According to DD-r2SCAN, Be at the Hf position (BeHf) in monoclinic hafnium(IV) oxide in No. 14 (total magnetization (μB): 0 for q = 0, 1 for q = -1, metastable minimum for q = 0) (remark: it has rearranged away from the named sites; the same atoms are lower as another defect; a lower electronic state was found; one charge is never the lowest (negative U); from an extrapolated curve; such barriers missed their lab check, and real ones can be far lower) has an electron capture barrier from Marcus theory (initial charge state 0) of 0.24 eV.
According to DD-r2SCAN, the As–vacancy complex (AsSi–VSi) in elemental silicon (Si) (overall spin moment 1 μB when the defect charge is 0, 0 μB when it is -1) (remark: the spin is unsure; a lower electronic state was found; other motions may carry the capture; the carrier moves to other atoms on the way, and a lower barrier may exist; such barriers missed their lab check, and real ones can be far lower) has a Marcus hole-capture barrier, q = -1 of 0.26 eV.
At the DFT-HSE06 level, B on Si's site next to a vacancy of Si in 4H-SiC in P63mc (on the hexagonal site of Si and the hexagonal site of Si, net spin 3 μB at charge -2 and 2 μB at charge -3, in a metastable form at charge -3) (remark: the spin is unsure; the pair isn't bound at some charges; such barriers missed their lab check, and real ones can be far lower) shows an electron capture barrier from Marcus theory (initial charge state -2) of 0.00 eV.
At the DD-r2SCAN level, P on O's site in alpha-quartz SiO2 in P3221 (net spin 1 μB at charge +2 and 2 μB at charge +1, in a metastable form at charge +2) (remark: it has rearranged away from the named sites; the spin is unsure; one vibration describes it poorly; such barriers missed their lab check, and real ones can be far lower) shows an electron capture barrier from Marcus theory (initial charge state +2) of 1.77 eV, a height of the crossing point above the initial-state minimum in the configuration coordinate diagram, hole capture at q = +1 of 0.07 eV and a Marcus hole-capture barrier, q = +1 of 0.00 eV.
At the DD-r2SCAN level, Ir on Si's site in beta-Si3N4 in P63/m (net spin 1 μB at charge 0 and 2 μB at charge -1) (remark: the spin is unsure; such barriers missed their lab check, and real ones can be far lower) shows a Marcus hole-capture barrier, q = -1 of 1.90 eV.